amorphous Si3N4 film surface with NH2 and NH site densities of 4.3 and 4.3 nm⁻², respectively, reaction RuCpEt(CO)2 → Ru(C5H5)Et(CO)* + CO (RuCpEt(CO)2 = dicarbonyl(cyclopentadienyl)(ethyl)ruthenium) at a full inhibitor layer of acetic acid (bound by AcOH + NH2* → C2H3O2* + NH3; 4.3 per nm²), less one molecule per cell,, 1.16 nm² surface unit cell
functional: HSE06-D3(BJ)//r2SCAN+rVV10
remark: not checked against measurements; its edge-sharing tetrahedra may be unusually reactive; one patch of a glass that a learned potential made; the separated products may be too high; the slab has a lower form
energy of the separated products relative to the separated reactants: 1.14 eV

CH3C(O)2N* dissociation to CH3C(O)O* + N* at the (111) surface of copper
functional: optB88-vdW//rev-vdW-DF2
remark: not checked against measurements
energy of reaction with all species adsorbed separately: -0.89 eV

surface reaction CH3NC* + O* ⟶ CH2NC* + OH* on the Ni(111) slab
functional: optB88-vdW//rev-vdW-DF2
remark: not checked against measurements
energy of reaction with all species adsorbed separately: 0.63 eV

surface reaction CH3CH(CH3)CH3_ads → CH3C(CH3)CH3_ads + H_ads on HfN(100), Hf/N termination
functional: optB88-vdW//rev-vdW-DF2
remark: not checked against measurements; the program warned about an electronic state
energy of reaction with all species adsorbed separately: -0.28 eV

CH3CHCH2* dissociation to CH2CHCH2* + H* at the (110) surface of molybdenum
functional: rev-vdW-DF2
remark: not checked against measurements
energy of reaction with all species adsorbed separately: -0.69 eV

the reaction Ti(NH3)Br2* → Ti(HBr)(NH2)Br* on N/Ti-terminated TiN(100)
functional: optB88-vdW//rev-vdW-DF2
remark: this method puts whole depositions too far uphill
energy of reaction with all species adsorbed separately: 1.38 eV

NbF3_ads → NbF2_ads + F_ads on silicon-terminated NbSi2(10-12)
functional: optB88-vdW//rev-vdW-DF2
remark: this method puts whole depositions too far uphill; the surface itself rearranges
energy of reaction with all species adsorbed separately: -0.13 eV

HCO_ads → CH_ads + O_ads on aluminum-terminated Al3Ti(110)
functional: r2SCAN+rVV10//rev-vdW-DF2
remark: not checked against measurements
energy of reaction with all species adsorbed separately: -2.11 eV

reaction Ru(Me-amd)* + O* → Ru(CH3NC(CH2)NCH3)* + OH* on Ru(10-11), Me-amd: N,N'-dimethylacetamidinate
functional: rev-vdW-DF2
remark: this method puts whole depositions too far uphill
energy of reaction with all species adsorbed separately: 0.25 eV

amorphous MoO3, OH coverage 4.1 nm⁻² (native MoOx model), reaction [C4H9S]* + Hf(NMe2)4 → NMe2* + [C4H9S]Hf(NMe2)3 (Hf(NMe2)4 = tetrakis(dimethylamido)hafnium) at a full inhibitor layer of butanethiol (bound by BuSH + OH* → C4H9S* + H2O; 4.1 per nm²), less one molecule per cell,, 1.46 nm² surface unit cell
functional: optB88-vdW//r2SCAN+rVV10
remark: not checked against measurements; one patch of a glass that a learned potential made
energy of the separated products relative to the separated reactants: 0.89 eV

the reaction SiH2CH3* → SiHCH3* + H* on Si-terminated tetragonal WSi2(112)
functional: optB88-vdW//rev-vdW-DF2
remark: not checked against measurements
energy of reaction with all species adsorbed separately: -0.32 eV

TiSi(210) surface reaction SiBrI3* → SiI3* + Br* (Si-terminated slab, cell edges b < c < a)
functional: optB88-vdW//rev-vdW-DF2
remark: not checked against measurements; an adsorbate has partly split
energy of reaction with all species adsorbed separately: -0.71 eV

bare Al0.5Ga0.5As(110), reaction Ga(CH3)3(g) → Ga(CH3)2* + CH3* (dissociative adsorption; Ga(CH3)2 goes to the As atom and CH3 to the Ga atom) at two bonded surface atoms (bare Ga and bare As), surface cell area 1.36 nm²
functional: r2SCAN+rVV10
remark: not checked against measurements; one random arrangement of the alloy
E(product) − E(separated reactants): -1.40 eV

surface reaction Pt(CH3)2* + H* ⟶ Pt(CH3)* + CH4* on the Pt(111) slab
functional: rev-vdW-DF2
remark: this method puts whole depositions too far uphill
energy of reaction with all species adsorbed separately: 0.08 eV

methylated amorphous SiO2 (a model of SiOCH), with 2.8 Si-CH3 and 1.4 OH per nm², carrying the product of O-H* + Ru(tmm)(CO)3 → O-Ru(CO)3(tmm·H)*, reaction Ru(CO)3(tmm·H)* + H2 → Ru(CO)2(tmm·H)(H2)* + CO, 1.45 nm² surface unit cell
functional: ωB97M-V//r2SCAN+rVV10
remark: not checked against measurements; one patch of a glass that a learned potential made; the precursor's own reaction is doubtful; the slab may have a lower form
reaction energy before product desorption, relative to the separated reactants: 0.65 eV
energy of the separated products relative to the separated reactants: 0.83 eV
E_des of the gaseous product: 0.18 eV

otherwise clean Si(001)-2×1 under −3.0% in-plane strain, reaction SiH3* → SiH2* + H* (decomposition of an adsorbed fragment; the group's H moves to a surface Si atom that is three or more bonds from its site, and its Si atom bonds to a surface Si atom that is two bonds from its site) at the two atoms of one dimer (Si-SiH3 and Si-H), surface cell area 2.22 nm²
functional: rev-vdW-DF2//r2SCAN+rVV10
remark: not checked against measurements; a state with two lone dangling bonds may have a lower, spin-polarized form
energy change of the reaction: -0.30 eV